Calculated properties

ordered Cd0.5Zn0.5O [P4/mmm] by PW91 => DOS near EF (about ±0.2 eV) 0.038 states/eV per atom
V2CSi [R-3m], (11-20)-oriented surface, 8.6 Å thick layer by PBEsol => DOS near EF (about ±0.2 eV) 0.775 states/eV per atom
ordered Hf0.5Zr0.5, (11-20)-oriented slab, around 10 angstroms thick, outermost hafnium swapped out for aluminum by PBE => DOS near EF (about ±0.2 eV) 1.227 states/eV per atom
Cu2Pt [P-3m1], (11-20)-oriented surface, 5.4 Å thick layer by PBE => DOS near EF (about ±0.2 eV) 0.416 states/eV per atom
tetragonal iron telluride [P4/nmm] by r2SCAN => DOS near EF (about ±0.2 eV) 0.543 states/eV per atom, mean magnitude of the group velocity on the Fermi surface 4.334 10⁵ m/s, spin polarization near the Fermi level 31.57 %, largest on-site spin moment 2.536 μB; vs lab value: ordered moment = 2.3 μB (for Fe, approximate)
Sn2CuAu [P-3m1], (10-10)-oriented surface, 7.3 Å thick layer by PBE+D3 => DOS near EF (about ±0.2 eV) 0.549 states/eV per atom
Pt2CuAl6 [P-3m1], (10-10) surface, 3.6 Å film by PBE => DOS near EF (about ±0.2 eV) 0.631 states/eV per atom
WC-type niobium nitride, (11-20)-oriented surface, 7.4 Å thick layer by PBEsol => DOS near EF (about ±0.2 eV) 0.560 states/eV per atom
Ni3Te2 [P21/m], (010) surface, 11.5 Å film by PBE => DOS near EF (about ±0.2 eV) 0.931 states/eV per atom
PtMo, (100)-oriented slab, ~9 Å thick ({0001} of the parent hexagonal lattice) by PBE => DOS near EF (about ±0.2 eV) 0.954 states/eV per atom
PdPtSi [I-4m2], (100)-oriented surface, 12.1 Å thick layer by r2SCAN+rVV10 => DOS near EF (about ±0.2 eV) 0.295 states/eV per atom
CaNi2As2 [I4/mmm], (100) surface, 8.2 Å film by PBE => DOS near EF (about ±0.2 eV) 0.607 states/eV per atom
CdSrSi3 [I4mm], (100)-oriented surface, 7.0 Å thick layer by r2SCAN+D4 (remark: doubtful) => DOS near EF (about ±0.2 eV) 0.340 states/eV per atom
Cr (chromium) [Im-3m], (001)-oriented surface, 9.9 Å thick layer by PBEsol (remark: doubtful) => DOS near EF (about ±0.2 eV) 1.241 states/eV per atom
PdMnGe, (10-10)-oriented slab, with a thickness of about 10 Å by r2SCAN => DOS near EF (about ±0.2 eV) 0.320 states/eV per atom, spin polarization near the Fermi level -3.25 %, largest on-site spin moment 3.923 μB
RuIr [P4/mmm], (110) surface, 7.6 Å film by PBE => DOS near EF (about ±0.2 eV) 1.147 states/eV per atom
AuCu3Sn4 [P-3m1], (10-10) surface, 3.6 Å film by r2SCAN (remark: doubtful) => DOS near EF (about ±0.2 eV) 0.439 states/eV per atom
AlCuNi [Cm], (010)-oriented surface, 6.8 Å thick layer by AM05 => DOS near EF (about ±0.2 eV) 0.687 states/eV per atom
Al2NiRh [P4/mmm], (110)-oriented surface, 8.3 Å thick layer by PBEsol => DOS near EF (about ±0.2 eV) 0.464 states/eV per atom
Co, (111) film, about 8 Å thick, with Ru for the outermost Co by revPBE => DOS near EF (about ±0.2 eV) 1.533 states/eV per atom, spin polarization near the Fermi level -10.32 %, largest on-site spin moment 1.290 μB
Al (aluminum), (11-20)-oriented slab, around 10 angstroms thick, outermost aluminum swapped out for tungsten by PBE => DOS near EF (about ±0.2 eV) 0.603 states/eV per atom
ZnPtY2 [P4/mmm], (110)-oriented surface, 10.1 Å thick layer by PBE => DOS near EF (about ±0.2 eV) 0.814 states/eV per atom
AuCo3 [Pm-3m], (111)-oriented surface, 8.4 Å thick layer by PBE (remark: doubtful) => DOS near EF (about ±0.2 eV) 0.873 states/eV per atom, spin polarization near the Fermi level -52.90 %
Rh (rhodium), (110)-oriented slab, around 13 angstroms thick, outermost rhodium swapped out for nickel by PBEsol => DOS near EF (about ±0.2 eV) 1.549 states/eV per atom, spin polarization near the Fermi level -14.39 %, largest on-site spin moment 0.477 μB
bcc potassium, (110)-oriented surface, 7.4 Å thick layer by LDA => DOS near EF (about ±0.2 eV) 0.788 states/eV per atom
NiCo2Si6 [Immm], (100)-oriented surface, 7.6 Å thick layer by vdW-DF-cx => DOS near EF (about ±0.2 eV) 0.545 states/eV per atom
ordered Ta2Se0.5S0.5 [P4mm], isolated sheet, 1L by PBE+D3(BJ) => DOS near EF (about ±0.2 eV) 0.631 states/eV per atom
Al2Ni, (001)-oriented slab, ~12 Å slab cut parallel to {001} of the tetragonal parent structure, with Sn occupying the outermost Al sites by PBEsol (remark: doubtful) => DOS near EF (about ±0.2 eV) 0.315 states/eV per atom
ordered Zr1.5Ti0.5N [Amm2], (010)-oriented surface, 7.7 Å thick layer by r2SCAN => DOS near EF (about ±0.2 eV) 0.722 states/eV per atom
Ag (silver), (001)-oriented slab, around 8 angstroms thick, outermost silver swapped out for cobalt by PBEsol => DOS near EF (about ±0.2 eV) 1.617 states/eV per atom, spin polarization near the Fermi level -82.39 %, largest on-site spin moment 1.924 μB
Hg2MgLi4Ge [R3m], (11-20)-oriented surface, 11.4 Å thick layer by PBEsol => DOS near EF (about ±0.2 eV) 0.282 states/eV per atom
Mg3Ag, (0001)-oriented slab, around 12 angstroms thick, outermost silver swapped out for zinc by PBEsol (remark: doubtful) => DOS near EF (about ±0.2 eV) 0.390 states/eV per atom